Simulation summary

At the r2SCAN level, Ba1 Ge2 Ni5 (Immm) shows a Ba 5p electron count per atom (filled states) of 5.9, a normalized first moment of the occupied Ba 5p projected density of states about E_F of -13.12 eV, a Ni 3d electron count per atom (filled states) of 8.9, a normalized first moment of the occupied Ni 3d projected density of states about E_F of -1.82 eV, a Ge 4s electron count per atom (filled states) of 1.5 and a normalized first moment of the occupied Ge 4s projected density of states about E_F of -9.41 eV.

At the r2SCAN shifted to the HSE06 gap level, Bi14 O24 Se1 (P1) shows a direct-transition absorption onset at α = 1 × 10⁴ cm⁻¹ of 3.97 eV, a calculated absorption edge offset above E_g of 0.13 eV, a direct-transition absorption onset at α = 10 × 10⁴ cm⁻¹ of 4.20 eV, an α at 589 nm (direct transitions only) of 0.00 per μm and a maximum theoretical PV efficiency for a 0.5-micrometer-thick absorber (direct absorption only) of 0.1 %.

At the r2SCAN level, B6 Y1 (Pm-3m) shows an absorptive part of the interband relative permittivity at 0.5 eV of 5.4, an absorptive part of the interband relative permittivity at 0.75 eV of 1.6, an absorptive part of the interband relative permittivity at 1 eV of 0.63, an absorptive part of the interband relative permittivity at 1.25 eV of 0.38, an absorptive part of the interband relative permittivity at 1.5 eV of 0.42 and an absorptive part of the interband relative permittivity at 2 eV of 0.66.

According to r2SCAN+rVV10, K3 Np3 S8 Sn1 (R-3m) has an average Bader charge of K of 0.82 e, an average Bader charge of Np of 1.92 e, an average Bader charge of Sn of 1.46 e and an average Bader charge of S of -1.21 e.